1. ordered Ta<sub>1.5</sub>Nb<sub>1.5</sub>P<sub>2</sub>N (P1): GGA-PBEsol volume 14.0 Å³/atom
2. IrCoCu2Al4 (Cmm2), Fe(Co) center, 1 in 4: GGA-PBE density of states within about 0.4 eV of the Fermi level 0.133 states/eV per atom
3. TiTa(010) surface (Cmmm), 4.6 Å film: GGA-PBE mean distance to the nearest neighbour 2.645 Å, distance between the film's outermost nuclei 2.089 Å, shortest distance between two atoms 2.635 Å
4. Zr2Zn, (100) film, about 8 Å thick: WC density of states within about 0.2 eV of the Fermi level 1.183 states/eV per atom
5. GaNb4Se8 (F-43m), (001) surface, 10.4 Å film: GGA-PBEsol density of states within about 0.2 eV of the Fermi level 0.402 states/eV per atom
6. ordered Cd<sub>0.25</sub>Zn<sub>0.75</sub>O (R3m), N<sub>O</sub> (site 4 of 4), 6.25% N: PBE+D3 (remark: doubtful) net spin moment of the cell 0.328 μB, largest spin moment on one atom 0.092 μB
7. Pt<sub>3</sub>PdGeSi<sub>3</sub> (Pm), Vac<sub>Pt</sub><sup>0</sup> (next to 1 Ge, 2 Pd, 2 Pt and 5 Si), 32-atom cell: r²SCAN density of states within about 0.4 eV of the Fermi level 0.252 states/eV per atom
8. TaNbW2Si8 (P-1): r²SCAN formation energy -0.36 eV/atom
9. WGeSi(010) surface (Fmm2), 14.0 Å film: r²SCAN density of states within about 0.2 eV of the Fermi level 0.507 states/eV per atom
10. TiSnF<sub>8</sub> (Cmmm), nanosheet, 2 layers: PBE+D3(BJ) electron affinity 6.84 eV
11. ordered AgAl<sub>0.5</sub>Ga<sub>0.5</sub>Te<sub>2</sub> (I-4): MACE-MPA-0 (machine-learned potential) formation energy -0.36 eV/atom
12. NiCuZn<sub>2</sub>(110) surface (Pmmm), 6.3 Å film: GGA-PBEsol work function 4.86 eV